| crystal | symmetry | case | functional | remark | result |
|---|---|---|---|---|---|
| In-Ga-O in the amorphous phase (In:Ga at. ratio 2:1) | - | In atom (with a share of the trapped electrons; neighbours O at 2.11, 2.14, 2.29, 2.37 and 2.38 Å; nearest metal In at 2.89 Å; 1.94 Å from the defect) at an O vacancy (charge 0; the missing O was bonded to 3 In; nearest metals In at 1.6 Å, In at 1.9 Å, In at 2.3 Å, In at 3.3 Å and In at 3.5 Å) | LAK ΔSCF on r²SCAN geometries | not checked against measurements; a learned potential made the glass | EB(In 3d) − ⟨EB(In 3d, defect-free film)⟩ -0.45 eV |
| clean W(110) | - | reaction Ti(NMe2)3* → Ti(NMe2)2* + NMe2* (further dissociation; following Ti(NMe2)4 → Ti(NMe2)3* + NMe2*; the grafted Ti is bonded to four W of the surface), periodic surface cell, 1.13 nm² | transition-state theory on rev-vdW-DF2//r²SCAN+rVV10 | not checked against measurements | log k (base 10, s⁻¹), 100 °C 8.4; log k (base 10, s⁻¹), 200 °C 9.4; log k (base 10, s⁻¹), 300 °C 10.0; log k (base 10, s⁻¹), 400 °C 10.4 |
| reaction RuCp2* → Ru(cyclo[CCHCHCHCH])(Cp)* + H* on Al-terminated RuAl(100) precovered with 3.1 CH3CH(CH2)CH3 per nm² | - | cell cross-section 1.61 nm^2 | harmonic transition-state theory on optB88-vdW//rev-vdW-DF2 | the same calculation in rev-vdW-DF2 missed its lab check on clean surfaces' barriers; the saddle has no imaginary mode on a rigid slab; may be too fast, as any rise to the separated fragments isn't counted | lg(k_fwd/s⁻¹) at 200 °C 0.2; lg(k_fwd/s⁻¹) at 300 °C 2.3; lg(k_fwd/s⁻¹) at 400 °C 3.7; base-10 logarithm of the reaction probability per incident gas molecule at 300 °C, if not blocked by the layer -7.3 |
| oxygen vacancy near the Si2N2O/Si(001) interface | - | 1.9 Å deep in the a-Si2N2O layer measured from interface 1, bonded to 2 Si | HISS | one site in one model; the same calculation in HSE06 missed its lab check | U_eff = E(q+1) + E(q−1) − 2E(q) at q = +1 -2.57 eV |
| B4 zinc oxide | - | Na on the Zn site paired with Cu on the Zn site (Na_Zn–Cu_Zn), charge 0, spin 1, about Cs symmetry, nucleus: Na with 4 O at 2.17 to 2.25 Å, part of the defect, 3.17 Å from the atom with the most spin | HSE06 | the isotropic part lacks core polarization | A(²³Na) principal component of smallest magnitude 0.64 MHz; intermediate-magnitude principal value of the ²³Na hyperfine tensor -1.24 MHz; A(²³Na) principal component of largest magnitude -1.78 MHz |
| clean m-HfO2(001) | - | etch step CF3I(g) → CF3 (on 1 O) + I (on 2 Hf), with the surface's O-Hf and Hf-O formed, and O-Hf and Hf-O parted (CF3I breaking its C-I bond), 1.06 nm^2 surface supercell | ωB97M-V//r²SCAN+rVV10 | not checked against measurements; the surface is metastable, as it has a lower form | E(TS) − E(adsorbed state) 2.02 eV; transition-state energy relative to the separated reactants 1.27 eV; reverse barrier 4.58 eV; effective barrier, defined as the largest rise from any state to a later state 2.02 eV |
| clean anatase TiO2(101) surface | - | surface Ti atom (bonded to 5 O, and to O of the adsorbate; 0.8 Å below the adsorbate-free surface's top heavy atom; one of 2 alike) beside intact adsorbed RuO4, adsorbate coverage of 0.86 per nm² | PBEsol ΔSCF on r²SCAN+rVV10 geometries | its lab check passed, but had no case like this; less sure for a transition metal in a compound | EB(Ti 2p3/2) − EB(substrate Ti 2p3/2) -0.10 eV |
| Ga-Zn-O in the amorphous phase (Ga:Zn at. ratio 2:1) | - | Ga atom (neighbours O at 1.83, 1.83 and 1.94 Å; H at 1.60 Å; nearest metal Zn at 2.80 Å; 1.6 Å from the defect) at an O vacancy holding one H (charge +1; as H on metal; the missing O was bonded to 2 Ga and 2 Zn; nearest metals Ga at 2.2 Å, Zn at 2.4 Å, Ga at 2.4 Å, Zn at 2.6 Å and Ga at 3.5 Å) | HSE06 ΔSCF on r²SCAN geometries | not checked against measurements; a learned potential made the glass; without the cell's charged background, about 0.2 eV higher per unit of positive charge | EB(Ga 2p) − ⟨EB(Ga 2p, defect-free film)⟩ -0.02 eV |
| reaction Ir(MeCp)(chd)* → Ir(MeCp)* + chd* on Ir(111) precovered with 5.6 CO per nm² | - | 1.61 nm² cell, chd: 1,3-cyclohexadiene | harmonic transition-state theory on rev-vdW-DF2 | this method missed its lab check on clean surfaces' barriers; includes a transfer of charge that depends on the cell, and is probably overstated; DFT didn't follow the whole path; may be too fast, as any rise to the separated fragments isn't counted | lg(k_fwd/s⁻¹) at 200 °C 4.2; lg(k_fwd/s⁻¹) at 300 °C 5.6; lg(k_fwd/s⁻¹) at 400 °C 6.5 |
| c-boron nitride | - | B vacancy paired with Si on the B site (V_B–Si_B), net charge -2 e | r2SCAN | such values missed their lab check | initial-state chemical shift of the nitrogen 1s binding energy for one atom 1.1 Å from the centre of the defect, referenced to the perfect lattice -3.32 eV; average initial-state N 1s core-level shift (CLS, binding-energy scale) from pristine bulk for 2 atoms in the shell 2.1 Å from the defect center, lower in value of the shell's 2 environments -3.74 eV; initial-state ΔEB(N 1s) w.r.t. perfect crystal (avg. of 2 atoms at r = 2.1 Å from defect center, higher-valued of 2 site types at this r) -0.90 eV; nitrogen 1s initial-state core-level shift (CLS) in binding energy with respect to the pristine crystal, for the one atom with the lower value among 2 inequivalent types 2.8 Å from the center of the defect -3.93 eV; initial-state N 1s core-level binding energy shift relative to the pristine crystal for an atom 2.8 Å from the defect center (higher value of 2 inequivalent site types at that distance) -0.79 eV |
| 4H-silicon carbide | P63mc, #186 | Cl on the C site paired with As on the Si site (Cl_C–As_Si), 4H polytype, charge 0, on the Si site with 4 C at 1.89 to 1.90 Å and the C site with 4 Si at 1.88 to 1.90 Å, atom: Si with 3 C at 1.85 Å and 3 Si at 2.48 to 2.50 Å, 2.6 Å from the defect | r²SCAN ΔSCF | such values missed their lab check; the frozen core may make Si's shifts 10 to 20% too large | Si 2p BE shift referenced to the same crystallographic site in the pristine host -1.12 eV; Si 2p core-level binding energy shift relative to the average over Si sites in the perfect crystal -1.14 eV; initial-state term of ΔEB(Si 2p) (defective minus perfect crystal, same site) -0.61 eV; core-hole screening component of the silicon 2p XPS chemical shift vs. the same crystallographic site in the defect-free crystal -0.51 eV |
| N2 adsorbed on the MeCp-precovered Ru(0001) surface (1.9 MeCp/nm²) | - | cell cross-section 1.59 nm^2 | rev-vdW-DF2 | - | net atoms-in-molecules (AIM) charge of the adsorbate -0.34 e; adsorption-induced work function change 0.15 eV; largest harmonic frequency of the adsorbed species 2053 1/cm |